Calculated properties

bare AlAs(110), neutral Si atom on Al's site, A = 1.36 nm² per surface cell
functional: HSE06-D3(BJ)//r2SCAN+rVV10
remark: r2SCAN+rVV10 missed its lab check; its electronic state is in doubt
surface segregation energy from the 6th atomic layer, negative if favorable: -0.84 eV
E(layer 2) − E(layer 6): -0.47 eV
E_seg(6→3), negative = favourable: -0.36 eV
segregation energy from layer 6 to layer 4, negative if favorable: -0.25 eV

bare (110) face of GaAs with −3.0% strain parallel to the surface, neutral In atom on Ga's site, A = 1.27 nm² per surface cell
functional: HSE06-D3(BJ)//r2SCAN+rVV10
remark: r2SCAN+rVV10 missed its lab check
surface segregation energy from the 6th atomic layer, negative if favorable: -0.27 eV
E(layer 2) − E(layer 6): -0.15 eV
E_seg(6→3), negative = favourable: -0.01 eV
segregation energy from layer 6 to layer 4, negative if favorable: -0.01 eV